{"compound": "ordered Sn0.5Ge0.5", "space_group": "P6_3/mmc", "method": "PET-OMAD-S (machine-learned potential)", "enthalpy of formation [eV/atom]": 0.15}
{"compound": "ordered Hf0.75Zr0.25N", "space_group": "R-3m", "method": "PBE", "enthalpy of formation [eV/atom]": -1.74}
{"compound": "AlCrO2Cl2", "space_group": "Pmm2", "method": "rev-vdW-DF2", "enthalpy of formation [eV/atom]": -2.14}
{"compound": "SnSi2CGe2", "space_group": "Imm2", "method": "r2SCAN+rVV10", "remark": "doubtful: it includes the strain energy of another functional's geometry", "enthalpy of formation [eV/atom]": 0.17}